Computed values

| Crystal | Space group | Method | Remark | E<sub>mix</sub> (ref. PbS and PbTe, both Fm-3m) [meV per atom] |
|---|---|---|---|---|
| cubic ordered PbTe<sub>0.25</sub>S<sub>0.75</sub> | Pm-3m | HSE | doubtful: it includes the strain energy of another functional's geometry | 79.00 |